First-principles data

According to r2SCAN, the (001) surface of NdOs4B4 [P42/n] (ending in Os2B2 over Nd) has a work function of 4.3 eV.
According to r2SCAN+rVV10, the tetragonal In4Sb3Se(101) surface [I-42m] (outermost layer Se, subsurface In) has a work function of 4.6 eV.